DFT results

| Formula | Symmetry | Case | Functional | Remark | Result |
|---|---|---|---|---|---|
| CpAl(CH₃CH(CH₂)CH₃)(ads) → Al(CH₃CH(CH₂)CH₃)(ads) + Cp(ads) on the Al/Ru-terminated (110) surface of RuAl | - | - | optB88-vdW//rev-vdW-DF2 | the same calculation in rev-vdW-DF2 missed its lab check; an adsorbate's ring lies on the surface, and has nearly left its metal | energy barrier for the surface reaction from the adsorbed initial state 0.10 eV |
| Os | P63/mmc | free-standing 1.08 nm thick (0001) film, 5 atomic layers, with 7.7 N atoms/nm² adsorbed in an ordered layer on the top face, 300 K, current along [11-20] | PBEsol on rescaled r²SCAN geometries | not checked against measurements | width-normalized ballistic conductance 15.1 G₀/nm; area-specific ballistic conductance G_bal/A 1.09 ×10¹⁵ S/m²; Sharvin conductance per unit area relative to the bulk value 0.917; conductivity ratio σ/σ_bulk assuming equal, constant relaxation times 0.602; ballistic conductance normalized to the clean-film value in the same crystallographic direction 0.683 |
| Zn substituting for Ni at the Σ3 (111)[1-10] symmetric tilt grain boundary in CsCl-type NiAl | - | with 1.76 solute atoms per square nanometre | r2SCAN | - | minimum Zn-Ni distance 2.30 Å; minimum Zn-Al distance 2.50 Å; q_Bader(Zn solute) -1.04 e; Δδ_n (normal expansion, relative to clean GB) 0.05 Å |
| free-standing Hf₀.₅Zr₀.₅O₂ slab (parent phase: tetragonal P42/nmc, orientation: (101), cation layers: 6) | - | indexed on a 3.6 × 3.6 × 5.2 Å cell, Hf and Zr in alternate planes, bare, 2 Dy for Hf and 1 O vacancy per 45 Å² cell, dopants in the outermost cation layer | one-shot HSE06 on r²SCAN+rVV10 orbitals and geometries | not checked against measurements; the doped film is only metastable | E_sol per Dy (bixbyite Dy₂O₃ → monoclinic HfO₂) -0.853 eV per Dy |